Calculated properties

clean Mo(110), Mo atom (bonded to 6 C, and to 4 Mo of the surface) of intact adsorbed Mo(C6H6)2, coverage 0.89 per nm²
functional: RPBE ΔSCF on r2SCAN+rVV10 geometries
remark: not checked against measurements; partly dissociated, with a bond stretched by over 18%; less sure for a transition metal in a compound
XPS chemical shift of Mo 3d5/2 vs. Mo bonded to 12 C in Mo(C6H6)2(g) (adsorbate-free surface work function added): -0.48 eV

adsorbate-free Si(111) (2×2) surface with adatoms and rest atoms, Mo atom (in ClMoO2; bonded to 2 O and Cl, and to Si of the surface) of reacted MoO2Cl2 (split into ClMoO2 (on Si) and Cl (on Si)), coverage 0.65 per nm²
functional: HSE06 ΔSCF on r2SCAN+rVV10 geometries
remark: not checked against measurements; the real surface's full reconstruction is left out; other products may be lower; less sure, as electrons probably drifted into a level that the hole pulls down; about the mean of a spin-split line; less sure for a transition metal in a compound
Mo 3d5/2 binding energy minus that of Mo coordinated by 2 O and 2 Cl in gas-phase MoO2Cl2: -6.27 eV